When Ag2ZnSiSeTe3 in Cm is calculated with DFT (PBEsol), the formation energy is -0.15 eV/atom.
When Pt2In3 in P-3m1 is calculated with optB86b-vdW, the density of states within about 0.2 eV of the Fermi level is 0.260 states/eV per atom.